## rhombohedral BaCaNCl (#166), without spin polarization
r2SCAN+rVV10 results
average volume per atom: 23 A^3/atom

## monoclinic sodium metathioantimonite
r2SCAN+rVV10 results
electron density-of-states effective mass: 1.47 m_e
m*e along the lightest axis: 0.20 m_e
electron effective mass in the heaviest direction: 4.51 m_e
energy separation to the next conduction band at the CBM: 0.14 eV
DOS effective mass md* for holes: 0.37 m_e
effective hole mass mh* along the direction of smallest mass: 0.23 m_e

## hexagonal La2Ir2I (#187)
r2SCAN+rVV10 results
magnetic moment: 0.0 μB per atom

## MoPt2-type VPt2
r2SCAN results
maximum atomic magnetic moment μ_max: 1.10 Bohr magnetons
μ0M: 0.00 T
magnitude of the spin polarisation P at the Fermi energy: 0.0 %
E(lowest non-FM order) − E(FM): -49 meV per magnetic atom